Simulation summary

ωB97X-D3(BJ) predicts that gaseous AlH(CH3)Br has a dipole moment μ of 1.99 D. ωB97M-V without VV10//ωB97X-D3(BJ) predicts that gaseous Ge(dmae)2 (name: bis(2-dimethylaminoethoxo)germanium) has a μ of 0.22 D. ωB97X-D3(BJ) predicts that gaseous PtH(CH3)2Br(CO)2 has a dipole moment μ of 4.50 D. rev-vdW-DF2 predicts that gaseous C9H19BN2 (SMILES [BH3-]c1n(C(C)C)cc[n+]1C(C)C) (derived from the crystal (space group P21/c, 4 formula units per primitive cell)) has a dipole moment μ of 5.77 D, a lowest harmonic wavenumber of 10 cm⁻¹ and a mean distance between bonded boron and carbon atoms of 1.590 angstrom. ωB97X-D3(BJ) gives gaseous Hf(OSiH2OSiH2OSiH2(cyclo[CHCHCHCHCH]))CpCl2 a dipole moment μ of 3.41 D. ωB97X-D3(BJ) predicts that gaseous Ti(N(CH3)2)Cl2I has a dipole moment μ of 4.38 D. ωB97X-D3(BJ) gives gaseous SiH(CH2CH3)(N(CH3)2)2 a dipole moment μ of 0.65 D. ωB97X-D3(BJ) gives gaseous Mo(NH2NH)Br3 a dipole moment μ of 6.43 D. ωB97X-D3(BJ) predicts that gaseous Nb((CH3)3CN)(N(CH3)2)2(OOH) has a dipole moment μ of 2.11 D. rev-vdW-DF2 gives gaseous Ni(thd)2(tmeda) (derived from the crystal (space group P21/c, 4 formula units per primitive cell)) a dipole moment μ of 2.95 D, a mean distance between bonded nickel and oxygen atoms of 2.008 angstrom and a mean distance between bonded nickel and nitrogen atoms of 2.183 angstrom. ωB97X-D3(BJ) predicts that gaseous Ta(CH3C(O)O)(CH3)2Cl2 has a dipole moment μ of 1.44 D. ωB97X-D3(BJ) gives gaseous Ti(CH3CH2O)I3 a dipole moment μ of 3.87 D. rev-vdW-DF2 gives gaseous Ba2(C9H10BN6)4 (C9H10BN6 has SMILES c1cnn([BH-](n2cccn2)n2cccn2)c1) (from the C2/c crystal, 2 f.u. per primitive cell, disorder replaced by an ordered model) a dipole moment μ of 0.00 D, a lowest harmonic wavenumber of 7 cm⁻¹, a mean distance between bonded barium and nitrogen atoms of 2.931 angstrom and a mean distance between bonded barium and carbon atoms of 3.198 angstrom. ωB97X-D3(BJ) gives gaseous Sc(acac)2Cl (acac: acetylacetonate) a dipole moment μ of 4.97 D. ωB97X-D3(BJ) predicts that gaseous B(CH3)2(NHNH2) has a dipole moment μ of 0.62 D. ωB97X-D3(BJ) predicts that gaseous MoH(CH3O)Br4 has a dipole moment μ of 3.75 D.